Relaxed structures from a DFT study of these cases:
- N on O's site with added H near the interface of amorphous Al2O3 on amorphous In3GaZn2O8
- N on O's site near the interface of amorphous Al2O3 on amorphous In3GaZn2O8

They can include metastable forms and reference structures, such as a clean host or a free molecule. Learned potentials proposed many of the starting structures, and made any amorphous part.

A periodic cell (Al52Ga10HIn30NO157Zn20, charge +3, net moment 1 μB), relaxed in r2SCAN:
271
Lattice="11 0 0 0 11 0 0 0 26.1985" pbc="T T T"
In 8.185 3.515 0.238
O 0.355 10.053 0.228
O 7.519 9.419 0.271
In 2.574 3.729 0.66
O 5.542 7.13 0.665
Zn 6.84 0.135 0.834
Zn 3.529 0.312 0.784
O 5.94 3.135 1.117
Ga 5.722 5.248 1.078
In 3.472 7.434 1.139
In 9.381 9.094 1.126
O 9.295 4.968 1.225
O 1.313 7.697 1.21
O 3.848 5.194 1.448
In 0.163 5.965 1.543
Zn 0.136 2.421 1.64
O 9.232 2.551 1.771
O 3.251 9.65 1.761
O 3.266 2.022 1.919
Zn 1.314 9.678 1.979
O 1.059 3.982 2.375
O 9.431 7.427 2.432
O 5.814 0.098 2.467
O 8.846 10.633 2.502
O 0.852 0.795 2.601
In 5.306 2.119 2.801
O 6.52 5.581 2.791
Zn 8.432 5.713 2.83
O 3.945 7.219 3.216
Zn 4.072 5.163 3.449
Ga 10.313 0.083 3.531
Ga 2.337 1.553 3.504
Zn 8.842 2.791 3.635
O 0.172 9.41 3.627
In 4.268 9.475 3.588
O 0.547 6.478 3.711
O 7.144 1.99 3.929
In 7.244 10.7 4.143
O 4.667 3.507 4.226
O 9.444 4.533 4.152
Ga 10.144 7.699 4.17
O 6.14 8.924 4.206
O 3.583 0.418 4.293
Zn 2.31 7.11 4.334
In 0.624 4.415 4.464
O 10.004 1.514 4.587
In 6.341 6.891 4.591
O 1.767 2.566 4.942
O 2.62 5.284 4.917
O 8.485 7.127 5.051
O 2.918 8.749 5.187
Zn 1.126 9.439 5.368
O 8.841 10.131 5.536
In 6.319 2.905 5.633
O 6.764 5.021 5.745
O 10.814 8.06 5.939
O 6.381 0.502 5.994
Zn 4.338 0.526 6.069
In 3.17 3.857 6.219
In 8.886 5.059 6.15
O 5.151 7.029 6.343
In 9.101 1.033 6.43
Zn 1.269 1.506 6.55
O 0.074 4.755 6.55
O 4.558 2.403 6.667
O 8.165 2.991 6.735
O 1.193 10.631 6.811
In 8.849 8.451 6.918
Zn 0.38 6.566 7.195
In 3.793 8.303 7.151
Zn 5.759 5.55 7.373
O 10.653 1.842 7.462
O 4.294 10.342 7.639
O 9.327 6.493 7.691
O 2.158 2.779 7.776
N 1.762 7.773 7.91
In 6.423 10.753 8.023
O 4.098 4.75 8.23
O 7.219 8.785 8.229
Ga 0.968 9.514 8.248
O 8.365 0.577 8.341
In 0.228 3.319 8.735
In 4.078 2.586 8.769
In 7.769 2.803 8.839
O 10.182 9.275 8.832
O 5.992 1.724 8.86
O 6.816 4.871 8.896
H 2.316 4.672 9.281
Zn 8.565 5.72 9.291
O 4.168 8.102 9.334
O 9.382 3.956 9.601
Zn 2.414 7.347 9.768
O 1.72 10.035 9.832
O 1.558 4.477 9.858
In 3.842 10.156 9.902
In 9.48 0.162 10.037
O 3.398 1.222 10.197
In 5.053 5.192 10.182
O 5.967 10.377 10.24
O 10.854 1.7 10.31
In 6.825 8.426 10.296
Ga 10.314 8.171 10.385
O 8.686 7.259 10.502
Zn 1.492 0.812 10.614
O 4.83 3.248 10.749
O 0.755 7.124 10.729
O 8.052 1.642 10.826
Zn 6.12 1.419 10.86
O 3.353 6.25 11.114
O 6.158 6.595 11.213
O 9.904 9.633 11.522
In 9.389 2.946 11.731
Ga 3.597 2.371 11.931
In 1.587 5.306 11.882
O 3.726 9.581 12.039
Zn 8.055 6.331 12.178
O 10.962 4.07 12.337
In 4.561 7.555 12.292
O 2.156 1.231 12.398
O 8.022 4.472 12.499
O 6.33 8.77 12.538
O 5.147 1.383 12.685
O 3 3.921 12.767
Zn 5.371 10.436 12.858
O 10.047 1.471 13.278
Ga 9.938 9.03 13.281
O 8.704 7.631 13.471
Ga 0.855 1.434 13.633
In 2.4 9.47 13.627
O 0.605 8.354 13.712
O 1.037 5.632 14.036
O 3.435 7.546 13.967
Al 0 4.227 14.085
Ga 5.882 2.127 14.24
O 5.692 3.96 14.156
Al 7.573 4.223 14.197
Zn 3.835 4.539 14.324
O 7.686 2.423 14.448
In 7.152 8.59 14.537
O 6.269 10.513 14.627
O 1.237 10.921 14.596
O 0.946 2.899 14.729
O 9.378 9.953 14.8
O 9.461 4.541 14.886
Al 0.75 7.078 14.937
In 9.142 1.105 15.188
O 7.294 5.707 15.283
O 3.056 9.401 15.687
O 10.198 7.251 15.829
Al 3.647 7.657 15.822
O 5.204 1.607 15.913
O 4.049 5.784 15.862
Al 8.98 5.948 15.892
O 5.634 7.706 15.879
O 1.923 6.913 16.215
Al 6.102 0.093 16.273
O 2.986 3.55 16.273
Al 5.786 5.865 16.323
Al 9.757 8.964 16.281
Al 1.806 10.523 16.269
Al 1.213 2.656 16.492
O 8.065 8.514 16.59
O 10.372 2.075 16.673
Al 2.366 5.213 16.674
O 7.786 0.424 16.754
O 2.048 1.151 16.864
Al 4.513 2.906 16.95
O 0.266 9.718 16.933
O 0.622 4.32 17.067
O 5.736 4.197 17.172
Al 9.761 3.563 17.433
O 5.477 9.863 17.37
O 8.88 5.141 17.463
Al 6.529 8.292 17.456
O 8.022 2.881 17.848
O 3.86 7.766 17.837
O 6.624 6.424 17.921
Al 7.256 4.467 18.078
O 2.569 10.259 18.205
Al 7.89 1.218 18.33
Al 4.076 9.418 18.333
O 4.189 2.059 18.439
O 2.53 5.313 18.434
Al 2.529 1.143 18.689
Al 0.808 9.621 18.663
O 1.397 2.563 18.809
Al 2.701 6.978 18.909
Al 1.095 4.364 19.062
O 1.297 7.991 19.142
O 6.444 0.606 19.172
O 10.165 3.493 19.221
O 6.803 8.563 19.226
O 10.123 9.088 19.27
O 9.299 0.876 19.361
Al 10.86 1.844 19.548
O 0.019 5.734 19.52
O 0.76 0.197 19.569
Al 7.186 6.829 19.661
O 7.477 4.766 19.848
Al 5.051 1.569 19.937
Al 10.634 7.441 19.867
Al 9.394 5.023 20.019
O 8.904 6.812 20.05
O 4.504 9.387 20.139
Al 6.354 10.011 20.278
Al 9.444 10.348 20.262
O 3.337 0.905 20.379
O 3.408 6.798 20.515
O 5.885 2.868 20.941
O 1.813 4.286 20.878
O 5.907 6.417 20.857
O 7.938 10.206 21.084
O 0.398 1.893 21.295
Al 6.096 4.67 21.293
Al 4.782 7.782 21.285
O 5.54 0.394 21.405
Al 0.916 0.179 21.453
Al 3.773 10.527 21.466
Al 2.922 5.483 21.567
O 0.144 7.428 21.609
O 2.069 9.835 21.564
O 9.753 4.613 21.715
O 10.392 10.365 21.734
O 6.11 8.787 21.975
Al 1.358 3.081 22.086
O 4.321 4.574 22.186
Al 6.412 1.734 22.264
Al 1.706 8.189 22.415
Al 0.068 5.707 22.57
O 3.586 8.211 22.612
Al 7.531 9.496 22.642
O 1.83 6.305 22.711
O 8.1 2.152 22.756
O 7.131 4.787 22.825
O 2.745 2.383 22.99
Al 8.704 3.901 22.955
O 0.662 4.042 23.349
O 3.927 10.881 23.3
Al 10.442 9.973 23.434
O 0.956 0.389 23.46
Al 4.101 3.405 23.513
O 8.968 8.87 23.451
O 5.544 2.366 23.698
O 6.992 10.938 23.655
Al 2.599 0.843 23.885
O 9.97 5.998 23.876
O 0.718 8.768 23.879
O 4.949 6.343 24.12
Al 8.303 1.136 24.247
Al 6.528 5.735 24.226
Al 4.079 7.807 24.24
Al 5.329 10.687 24.358
Al 9.23 7.406 24.457
O 9.767 0.231 24.595
O 9.289 3.531 24.61
O 7.519 7.099 24.826
O 5.3 9.006 24.852
Al 0.02 3.887 24.969
O 3.968 3.356 25.298
Al 0.466 0.599 25.372
O 2.75 7.955 25.373
O 2.292 0.679 25.572
Al 5.584 2.473 25.606
O 6.587 4.653 25.621
O 7.418 1.694 25.683
Al 0.966 8.368 25.66
O 5.12 0.675 25.831
Al 6.5 8.155 25.844
O 0.31 2.318 25.874
O 10.197 7.787 25.876
O 0.996 4.917 26.036

A periodic cell (Al52Ga10HIn30NO157Zn20, charge +3, net moment 1 μB), relaxed in r2SCAN:
271
Lattice="11 0 0 0 11 0 0 0 26.1985" pbc="T T T"
O 0.338 10.049 0.23
In 8.289 3.492 0.344
O 7.509 9.442 0.264
In 2.543 3.726 0.662
O 5.533 7.103 0.672
Zn 6.913 0.207 0.846
Zn 3.573 0.313 0.783
Ga 5.717 5.206 1.098
O 9.22 5.154 1.076
In 3.453 7.407 1.143
In 9.361 9.077 1.119
O 5.922 3.164 1.179
O 1.298 7.695 1.209
O 3.829 5.189 1.461
In 0.087 5.98 1.482
Zn 0.042 2.444 1.634
O 9.176 2.24 1.726
O 3.245 9.647 1.753
O 3.264 2.019 1.921
Zn 1.309 9.673 1.983
O 1.021 3.983 2.338
O 5.816 0.093 2.453
O 9.377 7.478 2.47
O 0.847 0.783 2.574
O 8.8 10.529 2.552
Zn 8.417 5.71 2.744
In 5.285 2.106 2.823
O 6.491 5.587 2.826
O 3.898 7.23 3.229
Ga 10.294 0.098 3.457
Ga 2.318 1.531 3.473
Zn 8.836 2.746 3.529
Zn 4.05 5.178 3.454
O 0.172 9.426 3.639
In 4.232 9.462 3.588
O 0.507 6.488 3.699
O 7.122 1.982 3.947
O 9.421 4.5 4.111
In 7.228 10.661 4.115
Ga 10.118 7.723 4.168
O 3.589 0.427 4.296
O 4.635 3.517 4.255
Zn 2.256 7.123 4.331
O 6.083 8.922 4.265
In 0.593 4.428 4.414
O 9.966 1.462 4.594
In 6.341 6.881 4.599
O 1.74 2.56 4.901
O 2.58 5.289 4.917
O 8.47 7.101 5.085
O 2.865 8.77 5.207
Zn 1.079 9.475 5.388
In 6.325 2.917 5.628
O 8.78 10.046 5.556
O 6.757 5.003 5.779
O 10.802 8.054 5.947
O 6.441 0.514 6.026
Zn 4.381 0.518 6.056
In 3.165 3.807 6.145
In 8.887 5.058 6.108
O 5.13 7 6.343
In 8.989 0.963 6.376
Zn 1.206 1.524 6.483
O 0.068 4.743 6.548
O 4.566 2.39 6.671
O 8.193 2.988 6.737
O 0.981 10.682 6.84
In 8.82 8.409 6.931
In 3.789 8.296 7.139
Zn 0.374 6.565 7.179
O 10.55 2.024 7.302
Zn 5.733 5.527 7.388
O 4.296 10.338 7.625
O 2.125 2.741 7.739
O 9.331 6.466 7.698
N 1.752 7.779 7.903
In 6.428 10.746 8.046
O 8.392 0.575 8.344
O 4.077 4.728 8.262
O 7.204 8.774 8.255
Ga 0.934 9.503 8.256
In 0.248 3.387 8.711
In 4.071 2.582 8.754
In 7.785 2.794 8.832
O 6.001 1.724 8.86
O 6.812 4.851 8.911
O 10.161 9.252 8.86
H 2.369 4.678 9.278
Zn 8.55 5.712 9.289
O 4.166 8.101 9.327
O 9.398 3.955 9.608
Zn 2.413 7.346 9.764
O 1.721 10.027 9.822
O 1.61 4.468 9.855
In 3.842 10.149 9.894
In 9.463 0.133 10.062
O 3.405 1.215 10.177
O 10.866 1.675 10.163
In 5.052 5.176 10.193
In 6.814 8.414 10.306
O 5.966 10.379 10.255
Ga 10.307 8.146 10.399
O 8.677 7.244 10.514
Zn 1.498 0.823 10.569
O 0.755 7.106 10.732
O 8.06 1.634 10.831
O 4.837 3.229 10.757
Zn 6.115 1.435 10.857
O 3.357 6.253 11.117
O 6.153 6.582 11.227
O 9.906 9.618 11.536
In 9.383 2.96 11.717
Ga 3.595 2.371 11.928
In 1.596 5.305 11.882
O 3.728 9.578 12.037
Zn 8.048 6.331 12.188
O 10.979 4.048 12.327
In 4.559 7.55 12.296
O 2.136 1.249 12.358
O 8.027 4.47 12.501
O 6.333 8.762 12.541
O 5.139 1.377 12.69
O 3.007 3.923 12.772
Zn 5.38 10.434 12.848
O 10.05 1.465 13.249
Ga 9.941 9.022 13.292
O 8.706 7.624 13.486
Ga 0.856 1.436 13.616
In 2.404 9.464 13.625
O 0.61 8.352 13.72
O 1.03 5.632 14.03
O 3.436 7.543 13.972
Al 0.003 4.222 14.077
Ga 5.887 2.122 14.236
O 5.701 3.956 14.158
Al 7.577 4.221 14.199
Zn 3.846 4.539 14.327
O 7.693 2.42 14.44
In 7.153 8.591 14.542
O 6.279 10.515 14.624
O 1.251 10.929 14.584
O 0.948 2.894 14.721
O 9.39 9.956 14.804
O 9.466 4.54 14.882
Al 0.756 7.074 14.941
In 9.149 1.104 15.176
O 7.3 5.707 15.284
O 3.059 9.402 15.685
O 10.206 7.253 15.837
Al 3.654 7.661 15.825
O 5.214 1.608 15.911
O 4.058 5.787 15.866
Al 8.987 5.949 15.888
O 5.641 7.71 15.881
O 1.929 6.909 16.217
Al 6.114 0.095 16.272
O 2.996 3.55 16.262
Al 5.795 5.87 16.326
Al 9.764 8.969 16.287
Al 1.812 10.528 16.262
Al 1.218 2.652 16.484
O 8.072 8.52 16.594
O 10.377 2.074 16.66
Al 2.374 5.209 16.671
O 7.798 0.428 16.75
O 2.061 1.153 16.857
Al 4.526 2.911 16.941
O 0.275 9.726 16.935
O 0.632 4.317 17.062
O 5.746 4.202 17.169
Al 9.767 3.559 17.428
O 5.487 9.867 17.371
O 8.89 5.141 17.462
Al 6.538 8.297 17.462
O 8.03 2.884 17.849
O 3.867 7.779 17.831
O 6.633 6.431 17.923
Al 7.264 4.471 18.08
O 2.578 10.268 18.211
Al 7.902 1.218 18.329
Al 4.088 9.429 18.341
O 4.203 2.069 18.431
O 2.535 5.314 18.433
Al 2.549 1.153 18.684
Al 0.82 9.633 18.666
O 1.4 2.555 18.8
Al 2.71 6.984 18.893
Al 1.098 4.356 19.056
O 1.301 7.992 19.133
O 6.455 0.614 19.168
O 10.177 3.491 19.213
O 6.812 8.567 19.232
O 10.13 9.088 19.266
O 9.309 0.873 19.362
O 0.033 5.729 19.533
O 0.761 0.19 19.592
Al 10.869 1.839 19.555
Al 7.196 6.831 19.667
O 7.487 4.78 19.845
Al 10.642 7.433 19.819
Al 5.069 1.589 19.933
Al 9.399 5.018 20.01
O 8.921 6.816 20.052
O 4.513 9.401 20.144
Al 6.366 10.019 20.286
Al 9.457 10.347 20.27
O 3.352 0.928 20.372
O 3.424 6.811 20.494
O 5.882 2.891 20.942
O 1.829 4.263 20.858
O 5.916 6.429 20.865
O 7.951 10.207 21.093
O 0.397 1.897 21.302
Al 6.096 4.685 21.313
Al 4.789 7.792 21.294
O 5.554 0.416 21.398
Al 0.92 0.186 21.484
Al 2.918 5.484 21.513
Al 3.805 10.569 21.467
O 0.141 7.457 21.614
O 2.103 9.857 21.573
O 9.746 4.593 21.703
O 10.409 10.334 21.745
O 6.106 8.812 21.983
Al 1.374 3.077 22.086
O 4.296 4.6 22.194
Al 6.412 1.755 22.277
Al 1.738 8.262 22.446
Al 0.01 5.659 22.574
O 1.736 6.352 22.583
O 3.584 8.171 22.634
O 8.1 2.178 22.737
Al 7.525 9.526 22.664
O 7.13 4.806 22.835
O 2.751 2.386 23.001
Al 8.698 3.919 22.978
O 0.685 4.072 23.338
O 3.956 10.889 23.302
O 0.974 0.4 23.449
Al 4.094 3.425 23.53
O 8.956 8.867 23.471
Al 10.424 9.978 23.459
O 5.544 2.407 23.692
O 7.004 10.98 23.659
O 9.886 5.976 23.841
Al 2.619 0.84 23.895
O 0.724 8.787 23.882
O 4.947 6.332 24.146
Al 8.333 1.215 24.26
Al 6.52 5.705 24.272
Al 4.101 7.81 24.268
Al 5.351 10.72 24.393
Al 9.195 7.39 24.48
O 9.78 0.261 24.594
O 9.321 3.456 24.601
O 7.497 7.083 24.865
O 5.304 9.023 24.868
Al 0.042 3.864 24.966
O 3.961 3.381 25.31
Al 0.487 0.596 25.391
O 2.743 7.942 25.368
O 2.31 0.613 25.571
Al 5.637 2.569 25.618
O 6.574 4.547 25.607
O 7.415 1.744 25.68
Al 0.965 8.377 25.671
O 5.139 0.733 25.837
O 0.402 2.328 25.865
O 10.204 7.785 25.858
Al 6.49 8.16 25.877
O 0.996 4.939 26

A periodic cell (Al52Ga10HIn30NO157Zn20, charge +3, net moment 1 μB), relaxed in r2SCAN:
271
Lattice="11 0 0 0 11 0 0 0 26.1985" pbc="T T T"
O 0.328 10.077 0.211
In 8.285 3.51 0.324
O 7.52 9.468 0.251
In 2.535 3.758 0.64
O 5.543 7.131 0.656
Zn 6.904 0.227 0.824
Zn 3.567 0.333 0.756
O 9.197 5.193 1.027
Ga 5.717 5.232 1.063
In 3.459 7.442 1.118
In 9.371 9.12 1.106
O 5.922 3.183 1.166
O 1.307 7.737 1.185
O 3.832 5.221 1.428
In 0.059 6.041 1.415
Zn 0.032 2.442 1.601
O 9.167 2.243 1.695
O 3.246 9.683 1.744
O 3.267 2.033 1.901
Zn 1.307 9.692 1.969
O 1.009 3.992 2.275
O 5.835 0.089 2.448
O 9.38 7.509 2.448
O 0.83 0.782 2.543
O 8.819 10.543 2.575
Zn 8.405 5.737 2.706
In 5.295 2.1 2.8
O 6.469 5.614 2.813
O 3.917 7.281 3.196
Ga 2.312 1.497 3.425
Zn 4.123 5.235 3.409
Ga 10.304 0.108 3.49
Zn 8.842 2.746 3.501
O 0.528 6.534 3.635
In 4.261 9.484 3.564
O 0.201 9.449 3.654
O 7.13 1.99 3.932
O 9.393 4.519 4.023
Ga 10.146 7.75 4.146
In 7.254 10.682 4.134
O 4.671 3.533 4.219
O 3.613 0.453 4.277
In 0.591 4.471 4.305
Zn 2.274 7.15 4.298
O 6.1 8.947 4.288
O 10 1.499 4.613
In 6.383 6.909 4.596
O 1.7 2.526 4.838
O 2.617 5.298 4.822
O 8.505 7.134 5.071
O 2.889 8.787 5.2
Zn 1.112 9.517 5.41
In 6.37 2.928 5.627
O 8.823 10.095 5.575
O 6.805 5.021 5.761
In 3.181 3.69 5.891
O 10.834 8.076 5.937
Zn 4.411 0.525 6.038
O 6.445 0.537 6.018
In 8.933 5.046 6.058
O 0.065 4.808 6.333
O 5.162 6.986 6.342
In 9.071 1.001 6.415
Zn 1.168 1.602 6.519
O 4.598 2.428 6.664
O 8.2 2.987 6.748
In 8.865 8.407 6.922
O 0.991 10.725 6.885
Zn 0.396 6.539 7.12
In 3.837 8.312 7.117
O 10.565 2.15 7.447
Zn 5.947 5.653 7.426
O 4.32 10.344 7.597
O 2.154 2.907 7.658
O 9.356 6.428 7.686
N 1.794 7.734 7.847
In 6.451 10.759 8.029
O 7.207 8.752 8.178
Ga 0.936 9.454 8.229
O 8.408 0.572 8.348
O 4.17 4.836 8.309
H 3.279 5.213 8.316
In 4.006 2.554 8.71
In 7.831 2.767 8.85
O 10.169 9.193 8.834
O 5.989 1.749 8.879
O 6.822 4.842 8.959
In 0.441 3.174 9.102
Zn 8.652 5.63 9.295
O 4.278 8.089 9.302
O 9.477 3.879 9.688
Zn 2.428 7.463 9.803
O 1.797 9.704 9.854
In 3.928 10.139 9.879
O 3.265 1.12 10.007
In 9.348 0.053 10.12
O 10.927 1.359 10.11
In 6.733 8.328 10.201
O 6.044 10.342 10.201
In 5.053 5.133 10.32
O 1.955 3.783 10.35
Ga 10.285 8.072 10.363
O 8.642 7.203 10.485
O 0.694 6.929 10.575
Zn 1.496 0.461 10.65
O 4.705 3.183 10.718
O 8.034 1.64 10.835
Zn 6.031 1.498 10.886
O 3.332 6.294 11.11
O 6.145 6.558 11.269
O 9.936 9.546 11.522
Ga 3.072 2.704 11.569
In 9.241 2.956 11.867
In 1.535 5.31 11.867
O 3.745 9.583 12.025
Zn 8.028 6.361 12.199
O 2.063 1.308 12.289
In 4.549 7.557 12.322
O 10.876 4.044 12.367
O 6.337 8.725 12.543
O 7.945 4.505 12.553
O 5.28 1.302 12.664
O 2.96 4.043 12.839
Zn 5.465 10.427 12.839
O 10.019 1.41 13.247
Ga 9.949 9.015 13.304
O 8.724 7.612 13.506
Ga 0.83 1.454 13.602
In 2.447 9.485 13.64
O 0.634 8.38 13.713
O 0.96 5.673 14.009
O 3.436 7.562 13.998
Al 10.968 4.252 14.107
Ga 5.882 2.115 14.175
O 5.695 3.956 14.214
Al 7.543 4.241 14.264
O 7.704 2.435 14.427
Zn 3.852 4.519 14.377
In 7.147 8.552 14.552
O 1.29 10.962 14.562
O 0.917 2.906 14.715
O 6.308 10.458 14.659
O 9.404 9.958 14.812
O 9.441 4.547 14.946
Al 0.756 7.103 14.942
In 9.133 1.103 15.191
O 7.288 5.741 15.32
O 3.059 9.418 15.706
Al 3.65 7.674 15.846
O 5.236 1.611 15.886
O 4.051 5.803 15.897
Al 8.977 5.991 15.924
O 10.215 7.277 15.851
O 5.631 7.72 15.908
O 1.924 6.918 16.218
Al 6.12 0.098 16.269
O 2.997 3.559 16.257
Al 9.763 8.985 16.3
Al 1.811 10.551 16.254
Al 5.779 5.888 16.361
Al 1.212 2.666 16.476
O 8.079 8.501 16.608
O 10.373 2.086 16.666
Al 2.376 5.222 16.677
O 7.804 0.43 16.764
O 2.057 1.172 16.852
Al 4.539 2.909 16.917
O 0.278 9.752 16.928
O 0.632 4.334 17.051
O 5.741 4.213 17.187
Al 9.762 3.586 17.409
O 5.49 9.886 17.388
O 8.89 5.176 17.498
Al 6.537 8.316 17.472
O 8.029 2.908 17.835
O 3.856 7.799 17.839
O 6.62 6.444 17.947
Al 7.258 4.489 18.093
O 2.575 10.293 18.217
Al 7.901 1.244 18.328
Al 4.082 9.45 18.34
O 4.204 2.073 18.413
O 2.529 5.33 18.436
Al 2.55 1.175 18.674
Al 0.82 9.655 18.659
O 1.4 2.574 18.795
Al 2.699 7.001 18.894
Al 1.091 4.373 19.051
O 1.295 8.015 19.133
O 6.457 0.64 19.17
O 10.179 3.514 19.2
O 6.814 8.588 19.239
O 10.122 9.11 19.25
O 9.304 0.899 19.362
Al 10.865 1.861 19.541
O 0.033 5.753 19.529
O 0.75 0.21 19.584
Al 7.194 6.855 19.676
Al 10.636 7.456 19.812
Al 5.063 1.609 19.922
O 7.484 4.792 19.857
Al 9.397 5.039 19.992
O 8.919 6.837 20.053
O 4.512 9.422 20.143
Al 6.365 10.045 20.281
Al 9.454 10.369 20.259
O 3.348 0.953 20.367
O 3.423 6.832 20.491
O 5.87 2.911 20.933
O 1.827 4.283 20.851
O 5.913 6.45 20.869
O 7.95 10.228 21.088
O 0.391 1.918 21.291
Al 6.094 4.704 21.304
Al 4.788 7.816 21.286
O 5.549 0.434 21.392
Al 0.914 0.207 21.469
Al 2.916 5.504 21.506
Al 3.801 10.59 21.457
O 0.136 7.479 21.607
O 2.098 9.88 21.562
O 9.744 4.616 21.689
O 10.406 10.35 21.733
O 6.106 8.832 21.985
Al 1.371 3.095 22.072
O 4.293 4.62 22.19
Al 6.407 1.775 22.263
Al 1.735 8.283 22.432
Al 0.01 5.68 22.557
O 1.735 6.376 22.574
O 3.582 8.199 22.622
O 8.095 2.198 22.715
Al 7.527 9.545 22.657
O 7.128 4.824 22.825
O 2.747 2.403 22.988
Al 8.695 3.935 22.956
O 0.684 4.093 23.321
O 3.952 10.907 23.293
O 0.967 0.421 23.437
Al 10.421 10.001 23.446
Al 4.09 3.441 23.517
O 8.958 8.886 23.467
O 7.006 0.003 23.648
O 5.539 2.422 23.681
O 9.896 5.991 23.836
Al 2.613 0.858 23.879
O 0.722 8.81 23.869
O 4.951 6.363 24.135
Al 8.332 1.244 24.242
Al 6.521 5.73 24.255
Al 4.108 7.842 24.251
Al 5.353 10.746 24.376
Al 9.203 7.406 24.471
O 9.775 0.286 24.578
O 9.315 3.469 24.579
Al 0.033 3.898 24.944
O 7.503 7.102 24.853
O 5.312 9.051 24.857
O 3.957 3.399 25.297
Al 0.479 0.625 25.368
O 2.751 7.981 25.35
O 2.301 0.633 25.554
Al 5.634 2.59 25.603
O 6.565 4.567 25.588
O 7.409 1.767 25.662
Al 0.972 8.411 25.651
O 5.139 0.752 25.827
O 0.404 2.359 25.838
O 10.214 7.798 25.854
Al 6.502 8.186 25.86
O 0.991 4.979 25.969
